Simulation summary

r²SCAN on HSE06 geometries predicts that a Cu dopant on a Mg site in rock-salt magnesium oxide (charge 0, spin 1/2, about D4h symmetry, nucleus: O with 5 Mg at 2.06 to 2.10 Å and 1 Cu at 2.16 Å, 2.16 Å from the atom with the most spin, mean of 4 alike) (remark: in a test radical the isotropic part was over 25% off the all-electron value) has an isotropic part of the ¹⁷O hyperfine tensor of -10.3 MHz and an anisotropic ¹⁷O hyperfine coupling constant b (A∥ = a + 2b) of -5.57 MHz.
RPBE predicts that a single tungsten adatom at the B-type step edge, with its triangular microfacet, on rhenium (0001) (remark: the same calculation in r2SCAN+rVV10 missed its lab check on barriers) has a hopping activation energy on the upper side of the step, on the terrace of 0.378 eV, a barrier to adatom hopping along the ascending step edge, on the lower terrace side of 0.426 eV, a step-descent barrier by hopping, from the upper step edge of 1.514 eV, an Ehrlich-Schwoebel (ES) barrier, hopping mechanism, as descent saddle minus terrace saddle of 1.152 eV, an activation energy for step descent via the exchange mechanism, starting at the upper edge of 0.859 eV and an ES barrier for descent by exchange, E_saddle(step) − E_saddle(terrace) of 0.498 eV.
optB88-vdW//rev-vdW-DF2 gives the Nb(CH3)3Cl2* → Nb(CH3)3Cl* + Cl* step on Si-terminated NbSi2(10-12) at a CH3 precoverage of 6.5 nm⁻² (supercell area of 1.53 nm²) (remark: the same calculation in rev-vdW-DF2 missed its lab check on clean surfaces' barriers; the barrier may be far too high, as the path may not begin at the reactant's lowest pose; the surface itself rearranges; the layer rearranges into a higher form than its reference, and a lower one may exist; may include a further rebuilding of the surface; no saddle was found on the path) a barrier along the proposed path, relative to the gas-phase reactant of 1.29 eV.
LAK with a full core hole on r²SCAN geometries predicts that an O atom (neighbours Ga at 1.93 Å (which has 5 O), Zn at 2.08 Å (5 O), In at 2.18 Å (6 O), In at 2.34 Å (6 O)) in amorphous In-Ga-Zn oxide (In:Ga:Zn = 3:1:1) (defect-free, quenched sample 7, 1 eV broadening, energy scale calibrated to ZnO's measured peak) (remark: such values missed their lab check; a learned potential made the glass) has an E_onset (O K-edge, σ = 0.25 Mb) of 531.76 eV, an O K-edge XAS intensity-weighted average energy (IWAE, 528–548 eV) of 538.74 eV, a location of the 1st of 5 maxima in the O K-edge absorption cross-section of 533.7 eV, a position of the 2nd of 5 oxygen K-edge absorption peaks of 537.0 eV, an energy position of peak 3 of 5 in the O K-edge absorption spectrum of 539.3 eV and an O K-edge NEXAFS peak position (4th of 5) of 541.3 eV.
r²SCAN molecular dynamics gives one impact of a neutral 25 eV Xe atom on Si0.5Ge0.5(100)-(2×1), with one Cl on each dimer atom (incident along the normal, on a line that passes 0.53 Å from Cl 2.0 Å above the top and 1.22 Å from Ge at the top, slab at 0 K, depths below the host's highest atom, negative above it) (remark: the slab is thin for this impact; one trajectory, not a mean) a projectile depth after 1.3 fs of -6.06 Å, a projectile depth after 11.6 fs of -5.44 Å, a projectile depth after 22.3 fs of -4.79 Å, a projectile depth after 33.4 fs of -4.14 Å, a projectile depth after 46.2 fs of -3.51 Å and a projectile depth after 67.8 fs of -2.89 Å.
r²SCAN on r²SCAN+rVV10 geometries predicts that an O atom (bonded to P, and to Cu of the surface) of intact adsorbed POCl3 on bare Cu(111) (coverage 1.14 per nm²) (remark: at best metastable, as a reacted form is lower) has a ground-state Bader charge of O of -1.41 e, a final-state Bader charge of O, including the core-hole charge of -0.86 e and a change in adsorbate Bader electron population from the ground state to the core-hole state (overestimates electron transfer) of 0.70.
r²SCAN-D4/SMD//B3LYP-D4 predicts that the B-O bond-breaking step in the acid hydrolysis of borosilicate glass by aqueous H3O⁺ (cluster model B(OH)2-OSi(OH)3) (1 M etchant, 6 more waters treated explicitly, associative channel) (remark: this method missed its lab check; in ωB97M-V/SMD it lies below a neighboring minimum, so is no barrier from that side; probably too high, as the hydronium must stay beside the bond) has a ΔG(TS2, 2 H transfers) vs. separated reactants at 25 °C of 38.5 kJ mol⁻¹ and a ΔG(TS3, B–O cleavage + H transfer) vs. separated reactants at 25 °C of 41.5 kJ mol⁻¹.
HISS + one-dimensional multiphonon theory with HSE06 coupling predicts that Ca on Ga's site next to Mn on Ga's site in wurtzite GaN in P63mc (net spin 2 μB at charge +1 and 3 μB at charge 0) (remark: such values missed their lab check badly, and real capture can be far faster) has a σ_p(T = 300 K) for direct multiphonon capture of a hole at a defect of charge 0 of 1.8e-14 cm².
PBEsol predicts that the band of the Si-H stretch of SiH bonded to three Si (the higher in wavenumber of 2 such; one mode per cell) at the reacting site after the step Si-H* + Hf(NEt2)4 → Si-Hf(NEt2)3* + HNEt2 on Si(100)-(2×1) with the dangling bond of each dimer atom saturated by H (1.2 nm² surface cell) (remark: the product may have lower forms) has a bond length averaged over the stretching bonds of 1.507 Å.
r²SCAN+rVV10 predicts that wurtzite ZnO doped with Ge (2.08% of cation sites), charge-compensated by cation vacancies (2.08% of cation sites) (σ = 0, monodomain, single SQS configuration, Zn46GeO48) (remark: not checked against measurements) has an e33 of 1.31 C m⁻², an e31 of -0.67 C m⁻², an e15 of -0.52 C m⁻² and a piezoelectric modulus e31,f of a laterally clamped film of -1.36 C m⁻².
r2SCAN predicts that an O atom (bonded to 2 Ga and 1 Zn; 3.81 Å from the defect) at interstitial H (charge -1; as a hydroxyl; nearest metals Ga at 2.4 Å, Zn at 2.5 Å, Zn at 2.7 Å, Ga at 3.2 Å and Ga at 3.2 Å) in amorphous Ga-Zn-O with Ga:Zn = 2:1 (remark: such values missed their lab check; a learned potential made the glass; metals trap two of the electrons) has a NQCC C_Q for ¹⁷O of 5.01 MHz and an EFG tensor asymmetry of 0.81.
rev-vdW-DF2//r²SCAN+rVV10 gives the etch step (*Ge)Si(OH)3 + H2O(g) → *GeH + Si(OH)4(g) (H2O breaking the last Si-Ge back bond) on H-terminated Ge(111) (one H per surface Ge atom) (cell area 1.25 nm²) (remark: r2SCAN+rVV10 missed its lab check on barriers) an E_a (from the adsorbed state) of 1.13 eV, a ΔE‡ measured from the separated reactants of 0.66 eV and a reverse barrier height measured from the adsorbed product state of 1.40 eV.
optB88-vdW//rev-vdW-DF2 predicts that the surface reaction SiCl4_ad → SiCl3_ad + Cl_ad on Si-terminated MoSi2(112) (tetragonal phase) in the presence of 5.6 coadsorbed I per nm² (supercell area of 1.24 nm²) (remark: the same calculation in rev-vdW-DF2 missed its lab check on clean surfaces' barriers; the surface itself rearranges; the barrier may be too high, as the path starts above the reactants' lowest state; the layer rearranges into a higher form than its reference, and a lower one may exist; the search may have missed a lower arrangement of the layer) has an E_a from the adsorbed reactant of 2.15 eV.
ωB97X-D3(BJ) predicts that gaseous Pd(OH)(hfac)⁻ (doublet, anion of: (hexafluoroacetylacetonato)(hydroxo)palladium) has a shortest Pd–O bond length (central atom to ligand) of 2.007 Å, a max. central atom-ligand distance d(Pd-O) of 2.393 Å, a smallest O–Pd–O bond angle of 84 deg and a largest O–Pd–O bond angle of 171 deg.
HSE06-D3(BJ)//r²SCAN+rVV10 predicts that the reaction O-H* + HfCl4 → O-HfCl3* + HCl (first ligand exchange) on chlorinated α-Al2O3(0001), with 5.1 terminal Cl and 5.1 bridging OH per nm² (1.37 nm² cell) (remark: r2SCAN+rVV10 missed its lab check on barriers) has an activation energy E_a measured from the adsorbed state of 1.91 eV, an E(TS) − E(separated reactants) of 1.42 eV and a ΔE‡_rev (from an intermediate) of 0.28 eV.
r²SCAN+rVV10//rev-vdW-DF2 predicts that SiCl3OCH(CH2N(CH3)2)(CH3) adsorbed on Ni/Si-terminated NiSi(010) (axes b < a < c) (remark: the same calculation in rev-vdW-DF2 missed its lab check; the surface itself rearranges) has an adsorption energy ΔE_ads (exothermic negative) of -1.65 eV and a formation energy (against CH4(g), NH3(g), H2O(g), SiH4(g), HCl(g) and H2(g)) of -0.11 eV.